SnGe5Si8 (Imm2), P substituting for Ge (site 3 of 5), 1 in 10 by r2SCAN -> a 3.936 Å, b-axis length 3.951 Å, c-axis lattice parameter 39.04 Å, ⟨dNN⟩ (dopant site, 4-fold coordination) 2.381 Å, relative change in mean atomic volume -1.031 %
TaSn3S7Se (P3m1), Nb substituting for Ta, 1 in 4 by PET-OMat-S (machine-learned potential) (remark: doubtful: it includes the strain energy of another functional's geometry) -> substitutional energy 0.05 eV
B5N4As (Imm2), Zn substituting for B (next to 3 N), 1 in every 25 substituted by HSE06 (remark: doubtful: the cell isn't fully relaxed) -> substitutional energy 2.66 eV
Ti3Rh6SnGe2 (Immm) by r2SCAN -> mean nearest-neighbour (NN) distance of germanium for a coordination number of 12 2.721 Å